## CeSn<sub>3</sub> (No. 221)
r²SCAN results
remark: the magnetic order is undecided
maximum local magnetic moment: 0.94 μ_B
saturation magnetization: 0.11 T
magnitude of the spin polarisation of the Fermi-level density of states: 10 %
lowest energy among non-FM spin configurations, referenced to FM: 1 meV per magnetic atom

## Fe<sub>7</sub>GaAl<sub>4</sub> (No. 123)
r²SCAN results
maximum local magnetic moment: 2.80 μ_B
saturation magnetization: 0.56 T
magnitude of the spin polarisation of the Fermi-level density of states: 19 %
lowest energy among non-FM spin configurations, referenced to FM: -12 meV per magnetic atom

## FeTi<sub>2</sub>O<sub>5</sub> (ferrous dititanate) (No. 63)
HSE results
maximum local magnetic moment: 3.41 μ_B
saturation magnetization: 0.00 T
lowest energy among non-FM spin configurations, referenced to FM: -15 meV per magnetic atom

## MnFeGa (No. 62)
r²SCAN results
maximum local magnetic moment: 3.39 μ_B
saturation magnetization: 1.69 T
magnitude of the spin polarisation of the Fermi-level density of states: 26 %
lowest energy among non-FM spin configurations, referenced to FM: 95 meV per magnetic atom

## double perovskite Nd<sub>2</sub>NiMnO<sub>6</sub>
r2SCAN+U results
remark: 4f moments left out
maximum local magnetic moment: 2.73 μ_B
saturation magnetization: 0.51 T
lowest energy among non-FM spin configurations, referenced to FM: 26 meV per magnetic atom

## GdMo5O8 (P21/c)
r2SCAN+U results
maximum local magnetic moment: 6.87 μ_B
saturation magnetization: 0.00 T
lowest energy among non-FM spin configurations, referenced to FM: -269 meV per magnetic atom

## CaLaMnSbO6 (Pc)
r2SCAN+U results
maximum local magnetic moment: 4.20 μ_B
saturation magnetization: 0.00 T
lowest energy among non-FM spin configurations, referenced to FM: -11 meV per magnetic atom

## Gd5N (C2/m)
r2SCAN+rVV10 results
maximum local magnetic moment: 7.89 μ_B
saturation magnetization: 0.00 T
magnitude of the spin polarisation of the Fermi-level density of states: 0.00 %
lowest energy among non-FM spin configurations, referenced to FM: -54 meV per magnetic atom

## NbSi<sub>23</sub>O<sub>48</sub> (No. 1)
r²SCAN results
remark: the magnetic order is undecided
maximum local magnetic moment: 0.38 μ_B
saturation magnetization: 0.01 T
lowest energy among non-FM spin configurations, referenced to FM: 0.0 meV per magnetic atom

## MnRh<sub>4</sub> (No. 87)
r²SCAN results
maximum local magnetic moment: 3.75 μ_B
saturation magnetization: 0.00 T
magnitude of the spin polarisation of the Fermi-level density of states: 0.00 %
lowest energy among non-FM spin configurations, referenced to FM: -98 meV per magnetic atom

## Zr<sub>3</sub>NbSe<sub>8</sub> (No. 166)
r²SCAN results
remark: the magnetic order is undecided
maximum local magnetic moment: 0.49 μ_B
saturation magnetization: 0.00 T
magnitude of the spin polarisation of the Fermi-level density of states: 0.00 %
lowest energy among non-FM spin configurations, referenced to FM: -4 meV per magnetic atom

## Mg<sub>2</sub>Zr (No. 139)
r²SCAN results
maximum local magnetic moment: 0.49 μ_B
saturation magnetization: 0.00 T
magnitude of the spin polarisation of the Fermi-level density of states: 0.00 %
lowest energy among non-FM spin configurations, referenced to FM: -8 meV per magnetic atom

## double perovskite Y<sub>2</sub>CoMnO<sub>6</sub>
r²SCAN results
maximum local magnetic moment: 2.57 μ_B
saturation magnetization: 0.00 T

## Fe<sub>5</sub>Ni<sub>7</sub> (No. 123)
r2SCAN+rVV10 results
maximum local magnetic moment: 3.12 μ_B
saturation magnetization: 1.72 T
magnitude of the spin polarisation of the Fermi-level density of states: 47 %
lowest energy among non-FM spin configurations, referenced to FM: 46 meV per magnetic atom

## Er<sub>3</sub>Mn<sub>2</sub>Co<sub>7</sub> (No. 166)
r²SCAN results
remark: 4f moments left out
maximum local magnetic moment: 3.35 μ_B
saturation magnetization: 1.02 T
magnitude of the spin polarisation of the Fermi-level density of states: 56 %
lowest energy among non-FM spin configurations, referenced to FM: 63 meV per magnetic atom

## Gd<sub>3</sub>AlO (No. 221)
r2SCAN+rVV10 results
maximum local magnetic moment: 7.01 μ_B
saturation magnetization: 0.00 T
magnitude of the spin polarisation of the Fermi-level density of states: 0.00 %
lowest energy among non-FM spin configurations, referenced to FM: -19 meV per magnetic atom